First-principles data

Within r2SCAN, B20 PtAl [P213, cubic] is found to have a stiffness coefficient c11 of 323 GPa, a stiffness coefficient c12 of 145 GPa and a stiffness coefficient c44 of 80.0 GPa.
ErPt4In [F-43m, cubic] was studied in r2SCAN, where its d_NN(Pt–Pt) equals 2.67 Å, its distance between the nearest platinum and indium atoms equals 3.13 Å and its distance between the nearest erbium and platinum atoms equals 3.14 Å.
La5Sn3I [P63/mcm] was studied in r2SCAN, where its intraband plasma frequency equals 1.38 eV, its Fermi-surface rms average of v_F equals 2.40 ×10⁵ m/s, its ρ_0λ product equals 66.1 ×10⁻¹⁶ Ω m², its minimum plasma frequency equals 1.10 eV, its largest principal value of ω_p equals 1.82 eV and its ρ × λ (best axis) equals 39.7 ×10⁻¹⁶ Ω m².
BaAuSi [P-6m2, hexagonal] was studied in r2SCAN, where its average Bader charge of Ba equals 1.31 e, its average Bader charge of Au equals -1.18 e and its average Bader charge of Si equals -0.12 e.